RPBE on r2SCAN geometries run on substitutional hafnium on an tantalum site in a-Ir45Ta55, mean across local environments, one per site (remark: the same calculation in r2SCAN missed its lab check; a learned potential made the glass; only 1 site gave a value; sites were chosen for an easy hop of the host's atom) finished: activation energy offset from tantalum self-diffusion by vacancy hopping (migration energy difference minus vacancy binding energy) = -1.30 eV
DFT-r2SCAN run on substitutional antimony on an tantalum site in a-Ta4N, mean across local environments, one per site (remark: not checked against measurements; a learned potential made the glass; other atoms move most in some hops; some hops differ from the host atom's; only 2 sites gave a value; sites were chosen for an easy hop of the host's atom) finished: activation energy offset from tantalum self-diffusion by vacancy hopping (migration energy difference minus vacancy binding energy) = 0.15 eV